{"compound": "SrNb8O14", "space_group": "Pbam, No. 55", "system": "interstitial magnesium", "method": "r2SCAN", "relaxation volume of one Mg interstitial [Å^3]": 12.6, "change in total magnetic moment of the cell on adding one Mg atom [Bohr magnetons]": 0.00}